Simulation summary

crystal & symmetry & system & theory & ΔHf [eV/atom] \\
\hline
CsPbBr2I & Imma, no. 74 & Imma-ordered & GGA-PBEsol & -1.33 \\